DFT results

formula & space group & system & method & result \\
\hline
cubic TiSnBa$_2$O$_6$ & Fm-3m & -4.5% strain applied along the [110] axis & HSE06 & mass per unit volume 6.869 g cm⁻³; average nearest-neighbor distance 2.122 Å; min. Sn–1NN distance 2.041 Å; first-shell Sn bond distance (max.) 2.099 Å; ⟨ε$_⊥$⟩ 1.204 % \\
cubic AlCo$_7$ & Fm-3m & +0.8% (001) biaxial strain & PBEsol & near-Fermi-level density of states (DOS, window half-width ≈ 0.2 eV) 1.340 states/eV per atom; spin polarization P close to the Fermi level -64.09 %; largest local magnetic moment (spin contribution) 1.525 Bohr magnetons; energy relative to the unstrained structure 0.822 meV per atom; average in-plane stress (tensile positive) 1.597 GPa \\
monoclinic Ga$_2$In$_2$N$_3$As & Pm & - & r2SCAN & cell volume per atom 18 Å^3/atom \\
Ba4PtTeI2 & P2/m & - & r2SCAN & near-Fermi-level density of states (DOS, window half-width ≈ 0.2 eV) 0.639 states/eV per atom \\